Simulation summary

Task: estimate the r2SCAN+rVV10 result for an O atom (in C5H14OSbSiTe; bonded to C and Sb; accepting an H bond from O) of the adsorbed product of the step O-Sb(OEt)2* + Te(SiMe3)2 → O-Sb(OEt)(Te(SiMe3))* + SiMe3(OEt) (earlier: Sb(OEt)3 binds at O-H and loses OEt as EtOH) on α-cristobalite SiO2(101) with 4.9 single silanols per nm² (coverage 0.61 per nm²) (remark: the product may have lower forms).
Answer: O–C bond length 1.44 Å, O–Sb bond length 1.98 Å, H···acceptor distance of the hydrogen bond accepted from O 1.65 Å and z coordinate relative to the highest non-hydrogen atom of the slab without adsorbate 1.4 Å

Q: What does ωB97M-V/SMD//B3LYP-D4 give for the aqueous cleavage of the Si-O bond of SiF-O at a bridgehead of the cage Si(OSiH2O)3SiH (a cluster model of SiO2) by HF2⁻ (3 further explicit waters, etchant at 1 mol/L, associative path) (remark: this method missed its lab check)?
A: The Gibbs free energy barrier at 25 °C (largest rise from the reactants or any preceding minimum) is 42.2 kJ mol⁻¹, the common logarithm of the transition-state theory (TST) rate per bond per second in 1 molar etchant at 25 °C is 5.4 and the log_10 of the per-bond second-order Eyring rate constant (M⁻¹ s⁻¹) at 25 °C in the dilute limit is 5.4.

Q: What does LAK ΔSCF on r2SCAN geometries give for a Ga atom (neighbours O at 1.87, 1.91, 1.92, 1.92 and 2.17 Å; nearest metal Ga at 2.94 Å; 3.84 Å from the defect) at interstitial H (charge +1; as a hydroxyl; nearest metals In at 2.3 Å, In at 2.6 Å, In at 2.7 Å, In at 2.7 Å and Ga at 3.0 Å) in amorphous indium gallium oxide with an atomic In:Ga ratio of 2:1 (remark: not checked against measurements; a learned potential made the glass; without the cell's charged background, about 0.2 eV higher per unit of positive charge)?
A: The gallium 2p core-level binding energy minus its mean value in the film without defects is 0.07 eV.

Q: What does HSE06 give for Au on Si's site in 3C-SiC [F-43m] (3C polytype, charge -2, spin 1/2, about Cs symmetry, nucleus: Si with 4 C at 1.81 to 1.90 Å, 4.99 Å from the atom with the most spin) (remark: the isotropic part lacks core polarization)?
A: The smallest-magnitude principal value of the ²⁹Si hyperfine tensor is -10.6 MHz, the ²⁹Si principal hyperfine coupling constant (intermediate in magnitude) is -10.6 MHz and the ²⁹Si A-tensor eigenvalue of greatest magnitude is -13.1 MHz.

Task: estimate the HISS result for an O vacancy with 2 N in place of 2 O beside it near the interface of orthorhombic Hf0.5Zr0.5O2(100) on amorphous Al2O3 (0.0 Å into the amorphous Al2O3 from interface 1) (remark: one site in one model; a metastable level in HSE06; the defect moves or rebonds away from this site; includes a wider rearrangement of the stack; the same calculation in HSE06 missed its lab check).
Answer: thermodynamic transition level (+1/0) with respect to the valence band maximum of orthorhombic Hf0.5Zr0.5O2 3.49 eV

Task: estimate the r2SCAN ΔSCF on HSE06 geometries result for a Ga atom (bonded to 3 N at 1.98 to 2.00 Å; 0.0 Å from the defect's centre; 0.8 Å into the GaN from the interface at the Ga face (0001) of GaN) at a Ga dangling bond (backed by three N) (charge 0; spin moment 1 μB; 0.8 Å into the GaN from the interface at the Ga face (0001) of GaN) in a stack of Al2SiO5 on GaN(0001) (remark: atoms' shifts narrowly missed their lab check; one small model of the interface; the mean of any spin-split line).
Answer: ΔE_B(Ga 2p) relative to the same atom in the defect-free system -0.01 eV

Q: What does HSE06-D3//r2SCAN+rVV10 give for SiH2Cl2 adsorbed on GaN(0001), with H on three in four of the top Ga atoms (coverage 0.95 per nm², intact) (remark: not checked against measurements; the slab has an unscreened polarization field; at best metastable, as a reacted form is lower in r2SCAN+rVV10; a bond of the surface opens)?
A: The adsorption energy (negative if bound) is -0.88 eV.

Task: estimate the PBEsol ΔSCF on r2SCAN+rVV10 geometries result for an Al atom (in CH3Al; bonded to C, and to 3 F of the surface) of reacted AlHMe2 (split into CH3Al (on F) and CH4 (with no bond to the surface)) on monoclinic HfO2 (-111) surface after fluorination (18.3 × 10¹⁴ F atoms/cm²) (θ = 0.76 nm⁻²) (remark: its lab check passed, but had no case like this; the surface is metastable, as it has a lower form; its calibration, in a metal, may not carry over; other products may be lower).
Answer: BE(Al 2p3/2) relative to E_vac of the surface prior to adsorption (single-line experimental calibration) 82.18 eV

Q: What does PBEsol give for the noncentrosymmetric orthorhombic Pca2₁ polymorph of ZrO2 ((011)-oriented film under -1% epitaxial (biaxial) strain, coherent polarization switching through the tetragonal phase) (remark: not checked against measurements)?
A: The polarization switching barrier is 40.0 meV per formula unit and the spontaneous polarisation along c, taken as half the switched charge is 56.6 μC cm⁻².

Q: What does r2SCAN+rVV10 give for one Se atom on free-standing graphene with one divacancy (V2) (where the atom lands)?
A: The max. harmonic vib. freq. of the guest (frozen host) is 341 cm⁻¹, the 2nd highest harmonic wavenumber of the guest with the sheet frozen is 307 cm⁻¹ and the fixed-sheet ν̃_harm of the 3rd highest guest mode is 149 cm⁻¹.

Q: What does LAK on r2SCAN geometries give for an O atom (bonded to 3 In and 1 Zn; 3.37 Å from the defect) at an O vacancy holding one H (charge +1; as H on metal; the missing O was bonded to 2 In and 2 Zn; nearest metals Zn at 1.9 Å, In at 2.1 Å, Zn at 2.6 Å, In at 3.0 Å and In at 3.6 Å) in amorphous indium zinc oxide with an atomic In:Zn ratio of 1:1 (remark: such values missed their lab check; a learned potential made the glass)?
A: The ¹⁷O quadrupole coupling constant (C_Q) is -2.07 MHz.

Task: estimate the r²SCAN result for an O atom (bonded to 4 Zn; 3.35 Å from the defect) at an O vacancy holding one H (charge +1; as H on metal; the missing O was bonded to 3 Ga; nearest metals Ga at 1.8 Å, Ga at 1.9 Å, Ga at 2.5 Å, Zn at 3.4 Å and Zn at 3.6 Å) in amorphous gallium zinc oxide with an atomic Ga:Zn ratio of 1:2 (remark: not checked against measurements; a learned potential made the glass; includes a lasting rearrangement of the glass; without the cell's charged background, about 0.2 eV higher per unit of positive charge; with the core hole its sign may differ).
Answer: O 1s binding energy shift without final-state effects, relative to the O average in the defect-free film 0.11 eV and initial-state O 1s core-level shift (CLS) from the same atom's binding energy in the pristine structure -0.15 eV

Task: estimate the transition-state theory on r2SCAN+rVV10 with RPBE's prefactor result for a single zirconium adatom at an A-type step, with its square microfacet, on Co(0001) (remark: this method missed its lab check on barriers; only a scale, as the barrier is under 3 kT).
Answer: step-edge diffusion hop rate per path along the lower side of the step at 25 °C 8.9e+10 s⁻¹, step-edge diffusion hop rate per path along the lower side of the step at 100 °C 1.6e+11 s⁻¹, step-edge diffusion hop rate per path along the lower side of the step at 250 °C 3.1e+11 s⁻¹ and step-edge diffusion hop rate per path along the lower side of the step at 400 °C 4.4e+11 s⁻¹

Task: estimate the LDA on r2SCAN+rVV10 geometries result for a shorted capacitor of polar (Pca21) Hf0.5Zr0.5O2 (001) between Ta-ended TaN(111) electrodes (8 cation planes thick, ordered alloy, rock-salt TaN strained to fit the film, abrupt single-domain model, polarization counted from cubic fluorite, with 1/2 O removed and 1/2 N added for each outermost cation at its top interface) (remark: not checked against measurements; an electrode reconstructed; a band edge is near the Fermi level in r2SCAN+rVV10, so carriers may spill into the film; electrons in the film probably pin an interface's barrier; such voltages were far off in lab checks, mostly with the wrong sign).
Answer: V_bi at D = 0 (top electron barrier minus bottom) -0.49 V

Task: estimate the r2SCAN+rVV10//rev-vdW-DF2 result for the reaction COOH* → CO* + OH* on Si/Ti-terminated C54-TiSi2(131) (axes a < b < c) (remark: the same calculation in rev-vdW-DF2 missed its lab check).
Answer: activation energy from the adsorbed reactant 0.53 eV

Task: estimate the r2SCAN+rVV10 result for interstitial O near the interface of amorphous HfO2 on monolayer MoS2 (0.4 Å into the monolayer MoS2 from interface 1, bonded to 3 Hf at charge +1, bonded to 3 Hf at charge -2) (remark: one site in one model; one charge is only metastable; the glass itself may hold the carrier; includes a wider rearrangement of the stack; the defect moves or rebonds away from this site; not converged with the cell's size; its depth differs with its charge; the same calculation in HSE06 missed its lab check).
Answer: thermodynamic charge transition level ε(+1/0) relative to the valence band maximum of monolayer MoS2 -0.92 eV